DFT results

Task: estimate the MS2 result for a (010)-oriented Ga3AlP2As2 surface (No. 8) (d_slab = 4.0 Å) (remark: doubtful: it includes the strain energy of another functional's geometry).
Answer: surface energy 0.7 J/m²

Q: What does PBE give for a (110)-oriented RuCoSi2 surface (No. 123) (d_slab = 6.2 Å)?
A: The surface energy is 1.2 J/m².

Task: estimate the MACE-MPA-0 (machine-learned potential) result for a (001)-oriented tetragonal LiInO2 surface (d_slab = 9.5 Å).
Answer: surface energy 0.8 J/m²

Task: estimate the PBEsol result for the (0001) surface of C40 NbSi2 (P6222) (4.4 Å film).
Answer: surface energy 2.4 J/m²

Q: What does PBEsol give for a (010)-oriented InTe surface (No. 12) (d_slab = 4.4 Å)?
A: The surface energy is 0.1 J/m².

Q: What does PET-MAD-S 1.6 (machine-learned potential) give for a (100)-oriented TaNbAsP surface (No. 44) (d_slab = 8.4 Å)?
A: The surface energy is 2.5 J/m².

Q: What does SevenNet-l3i5 (machine-learned potential) give for a (001)-oriented CrB-type SrSi surface (d_slab = 6.1 Å)?
A: The surface energy is 0.6 J/m².

Task: estimate the PBEsol result for a (10-11)-oriented mitrofanovite Pt3Te4 surface (d_slab = 10.3 Å) (remark: doubtful: it includes the strain energy of another functional's geometry).
Answer: surface energy 1.0 J/m²

Task: estimate the PBE result for a (010)-oriented Ti2PtNiSi2 surface (No. 26) (d_slab = 14.5 Å).
Answer: surface energy 2.4 J/m²

Q: What does PBEsol give for a (100)-oriented ordered W0.25Mo0.75 surface (No. 12) (d_slab = 13.3 Å)?
A: The surface energy is 3.2 J/m².

Task: estimate the rev-vdW-DF2 result for a (010)-oriented ZrTa2C3 surface (No. 59) (d_slab = 6.8 Å) (remark: doubtful: it includes the strain energy of another functional's geometry).
Answer: surface energy 1.9 J/m²

Q: What does PBE give for a (110)-oriented ordered Ta0.5Nb0.5Ga3 surface (No. 67) (d_slab = 6.9 Å)?
A: The surface energy is 1.3 J/m².

Q: What does LDA give for a (010)-oriented Cd2HgSTe2 surface (No. 44) (d_slab = 6.7 Å)?
A: The surface energy is 0.3 J/m².

Task: estimate the PET-OMAD-S (machine-learned potential) result for a (11-20)-oriented Si2CGe surface (No. 160) (d_slab = 8.4 Å) (remark: doubtful: the cells may differ in a second way, such as a distortion that only some of them made, so their differences needn't come from the stated change).
Answer: surface energy 0.7 J/m²

Q: What does rev-vdW-DF2 give for a (10-10)-oriented hexagonal close-packed Os surface (d_slab = 11.8 Å) (remark: doubtful: it includes the strain energy of another functional's geometry)?
A: The surface energy is 4.0 J/m².

Task: estimate the PBE result for a (10-10)-oriented HfTa2C3 surface (No. 164) (d_slab = 8.3 Å).
Answer: surface energy 3.8 J/m²

Task: estimate the PBE result for a (110)-oriented TiRhCoAl surface (No. 99) (d_slab = 8.5 Å).
Answer: surface energy 1.7 J/m²

Task: estimate the r2SCAN+rVV10 result for a (010)-oriented KNO3-IV surface (d_slab = 10.6 Å) (remark: doubtful: it includes the strain energy of another functional's geometry).
Answer: surface energy 0.4 J/m²

Q: What does r2SCAN+rVV10 give for the (110) surface of chalcopyrite MgSiAs2 (I-42d) (4.2 Å film) (remark: doubtful: it includes the strain energy of another functional's geometry)?
A: The surface energy is 0.7 J/m².

Q: What does PET-OMat-S (machine-learned potential) give for the (100) surface of FeB-type TiSi (Pnma) (9.8 Å film)?
A: The surface energy is 2.3 J/m².

Task: estimate the PBE result for a (001)-oriented TiGe2O6 surface (No. 5) (d_slab = 5.9 Å).
Answer: surface energy 1.4 J/m²

Q: What does PBE give for a (010)-oriented PdNiSi2 surface (No. 31) (d_slab = 10.7 Å)?
A: The surface energy is 1.7 J/m².

Task: estimate the PBEsol result for a (100)-oriented O'3-NaNiO2 surface (No. 12) (d_slab = 7.5 Å).
Answer: surface energy 0.9 J/m²

Q: What does rev-vdW-DF2 give for the (11-20) surface of Zn2SSe (R3m) (5.9 Å film) (remark: doubtful: it includes the strain energy of another functional's geometry)?
A: The surface energy is 0.5 J/m².

Q: What does SevenNet-0 (machine-learned potential) give for a (010)-oriented monoclinic TiO surface (d_slab = 6.2 Å)?
A: The surface energy is 0.8 J/m².

Task: estimate the CHGNet 0.3.0 (machine-learned potential) result for a (100)-oriented BaFe2P2O8 surface (No. 2) (d_slab = 4.0 Å) (remark: doubtful).
Answer: surface energy 0.3 J/m²

Task: estimate the PBE result for the (100) surface of Au3In (Pmmn) (7.1 Å film) (remark: doubtful: it includes the strain energy of another functional's geometry).
Answer: surface energy 0.5 J/m²

Task: estimate the MACE-MPA-0 (machine-learned potential) result for the (100) surface of ZrTiSi2 (Pmn21) (5.5 Å film).
Answer: surface energy 1.9 J/m²

Q: What does PET-MAD-S 1.6 (machine-learned potential) give for the (0001) surface of hcp Ru (P63/mmc) (4.3 Å film)?
A: The surface energy is 2.7 J/m².

Task: estimate the SevenNet-l3i5 (machine-learned potential) result for a (001)-oriented MoFe2B4 surface (No. 71) (d_slab = 6.3 Å).
Answer: surface energy 2.4 J/m²

Q: What does PBEsol give for a (010)-oriented MgCd2Zn2Te5 surface (No. 44) (d_slab = 6.7 Å)?
A: The surface energy is 0.3 J/m².

Task: estimate the PBE result for a (001)-oriented CuAuSn surface (No. 139) (d_slab = 6.5 Å).
Answer: surface energy 0.6 J/m²